First-principles data

Crystal, Space group, System, Functional, Remark, Result
orthorhombic Sn₂GeSiO₈, "Imm2, orthorhombic", "Bi-on-Sn substitution (Bi_Sn) (site 2 of 2), x_Bi = 25%", DFT-r2SCAN, -, calculated widest gap near the Fermi level 0.566 eV; calculated gap between filled and empty levels 0.000 eV
orthorhombic Ba₂GeSi, "Amm2, orthorhombic", -, DFT-PBEsol, doubtful, mean Fermi velocity 3.008 10⁵ m/s